Task: estimate the r2SCAN meta-GGA result for IrSbP (space group P21/c) (remark: doubtful).
Answer: hole effective mass (harmonic mean over directions) 0.320 m_e